DFT results

Fe3Mn (C2/m), +1.5% uniaxial strain along [001]; RPBE; net magnetic moment μ 0.00 μB per atom
Hf4ZrN5 (I4/m), -0.8% biaxial strain in the (001) plane; r2SCAN; a 7.099 Å; cell length c 4.544 Å; ρ 12.69 g cm⁻³; mean nearest-neighbor separation 2.225 Å; d_min(N–first shell) 2.215 Å; maximum first-shell N–neighbour separation r_max 2.291 Å
Ga2InN4Sc (P3m1); PBEsol (remark: doubtful); ε(0) 12.3
KAsO2 (R-3m); MACE-MPA-0 (machine-learned potential); bulk elastic modulus 80 GPa
PtRu (P-6m2), at 2 GPa; PBEsol; near-Fermi-level density of states (DOS, window half-width ≈ 0.2 eV) 1.342 states/eV per atom; mean Fermi velocity ⟨v_F⟩ 3.686 10⁵ m/s
zinc-blende AlP (F-43m), +1% biaxial strain in the (001) plane; r2SCAN; strain energy 1.728 meV atom⁻¹; average of the two in-plane principal stresses (tension taken as positive) 1.353 GPa
Sc2Se2Te (R3m); SCAN; conduction-band effective mass 0.44 mₑ
Cu3LaPt2 (P6/mmm), -0.8% uniaxial strain along [1-100]; r2SCAN; average transverse strain 0.265 %
Ag3Au2In2Pd3 (Pm), Pm order with 58% unlike pairs; WC; near-Fermi-level density of states (DOS, window half-width ≈ 0.2 eV) 0.359 states/eV per atom
GaB3As4 (Imm2), at 3 GPa; r²SCAN+rVV10; near-Fermi-level density of states (DOS, window half-width ≈ 0.2 eV) 0.084 states/eV per atom
C3NbTaTi (P3m1); PET-OMat-S (machine-learned potential); volume 11.0 Å³/atom
Ga3O6Y (R3), -2% biaxial strain in the (0001) plane; r²SCAN+D3(BJ)-ATM (remark: doubtful); directionally averaged hole effective mass (harmonic mean) 2.595 mₑ
Bi2CaCoFe (I-4m2); PBE; volume 23.1 Å³/atom
antiperovskite Co3InN; RPBE; net magnetic moment μ 0.60 μB per atom
AlB3Sb4 (Imm2); PBE+D3(BJ); near-Fermi-level density of states (DOS, window half-width ≈ 0.2 eV) 0.282 states/eV per atom
AuNiPdSn (P3m1); SevenNet-l3i5 (machine-learned potential); volume 18.9 Å³/atom
BGa2N4Sc (Pm); PET-MAD-S 1.6 (machine-learned potential); volume 10.5 Å³/atom
MoTe4W (P21/m); PBE+D3(BJ); near-Fermi-level density of states (DOS, window half-width ≈ 0.4 eV) 0.331 states/eV per atom
arsenic telluride, 2D slab, -0.75% uniaxial strain along a shortest lattice vector; PBEsol; calculated lowest direct band-gap energy E_dir 0.820 eV
nickel chromate (Cmcm), +1.6% biaxial strain in the (001) plane, other dimensions held; MACE-MPA-0 (machine-learned potential); strain energy 3.838 meV atom⁻¹; average of the two in-plane principal stresses (tension taken as positive) 3.065 GPa
Ge5C7 (P3m1); GFN1-xTB (tight binding) (remark: without LO-TO splitting); highest optical phonon frequency at Γ 1161 1/cm
AlO6Sc2Ti (P4/mmm); r2SCAN; volume 10.3 Å³/atom
AsHTe3 (R-3); PBEsol; volume 22.7 Å³/atom
Si2Th3 (P4/mbm), +2% biaxial strain in the (100) plane; SevenNet-l3i5 (machine-learned potential) (remark: without LO-TO splitting); highest optical phonon frequency at Γ 294 1/cm